| Crystal | Space group | Functional | Remark | Result |
|---|---|---|---|---|
| Be2Zn3CdSe2S2Te2 | P1 | r2SCAN | - | average electronic part of the relative permittivity 6.444; mean long-wavelength refractive index 2.539 |
| Be2BiLi2P | P4mm, no. 99 | AK13 | doubtful | average electronic part of the relative permittivity 9.074; mean long-wavelength refractive index 3.012 |
| Cs2I6Po | I4/m, no. 87 | r²SCAN+D3(BJ)-ATM | - | average electronic part of the relative permittivity 4.472; mean long-wavelength refractive index 2.115; signed birefringence (nε − nω) -0.007 |
| InGaPoSe2 | Cc | PBEsol | doubtful | average electronic part of the relative permittivity 8.265; mean long-wavelength refractive index 2.875 |
| AuCl2IK2Rb2 | P2/m, no. 10 | r2SCAN | - | average electronic part of the relative permittivity 2.723; mean long-wavelength refractive index 1.650 |
| CdOSeSr | P63mc, no. 186 | AM05 | - | average electronic part of the relative permittivity 5.519; mean long-wavelength refractive index 2.349 |
| Al3AsBP3 | Pmm2, no. 25 | r²SCAN+D3(BJ)-ATM | doubtful | average electronic part of the relative permittivity 8.527; mean long-wavelength refractive index 2.920 |
| RbCuO | I4/mmm | PBEsol | doubtful | average electronic part of the relative permittivity 3.889; mean long-wavelength refractive index 1.972 |